First-principles data

Q: What does HSE give for SrCa7Ni4 [P1] (remark: doubtful: it includes the strain energy of another functional's geometry)?
A: The energy of mixing from Ca2Ni and Sr2Ni in the C2/m structure is 3.911 meV/atom.